Formula  System  Method  Remark  E_B(C 1s) (E_F = 0, calibrated to one experimental line) [eV]
(110) surface of molybdenum with a 2×1 superstructure of oxygen in threefold hollows at half-monolayer coverage  C atom (in CH3O3S; bonded to 3 H and S) of reacted MeSO3H (split into CH3O3S (on Mo) and H (on O)), surface concentration Γ = 0.89 nm⁻²  RPBE ΔSCF on r2SCAN+rVV10 geometries  its lab check passed, but had no case like this; other products may be lower; the hole is probably overscreened in this small cell  286.19
bare (111)-oriented iridium surface  C atom (in C4H10NSi; bonded to 2 H, N and C; one of 2 alike) of reacted SiH3(NEt2) (split into C4H10NSi (on Ir) and 3 × H (on Ir)), surface concentration Γ = 0.98 nm⁻²  RPBE ΔSCF on r2SCAN+rVV10 geometries  its lab check passed, but had no case like this; other products may be lower; the hole is probably overscreened in this small cell; a charge-transfer final state, so the main line may lie higher  285.68